r2SCAN predicts that TiCrGe in P6̄2m, #189 has a net spin moment of 0.58 μ_B/atom.
As measured, ZrO2 (monoclinic, P21/c) has a mean surface energy of 1.9 J/m² (surface enthalpy, derived from experimental data). r2SCAN gives cotunnite-type zirconium dioxide(101) surface a surface energy σ of 1.38 J/m².